- hydroxylated (0001) slab of wurtzite ZnO (bridging OH: 5.6 nm⁻²), surface O atom (bonded to Zn, and to Mo of the adsorbate; accepting an H bond from O; 0.6 Å above the adsorbate-free surface's top heavy atom) beside intact adsorbed MoO2Cl2, surface coverage 0.92 nm⁻²: r²SCAN+rVV10 (remark: the slab has an unscreened polarization field; partly dissociated, with a bond stretched by over 18%; a bond of the surface opens) d_O-Zn 2.02 angstrom, substrate–adsorbate bond distance d(O–Mo) 1.78 angstrom, r(H···A) as hydrogen-bond acceptor from O–H 1.92 angstrom
- a-InGaZnO4 with OH coverage of 6.9 nm⁻², surface O atom (bonded to Zn and Ga, and to C of the adsorbate; 0.5 Å below the adsorbate-free surface's top heavy atom) beside intact adsorbed CO2, surface coverage 0.86 nm⁻²: r²SCAN+rVV10 (remark: one small patch, and a learned potential made the glass; the surface is metastable, as it has a lower form; at best metastable, as a reacted form is lower; a bond of the surface opens) d_O-Zn 1.94 angstrom, d_O-Ga 2.04 angstrom, substrate–adsorbate bond distance d(O–C) 1.38 angstrom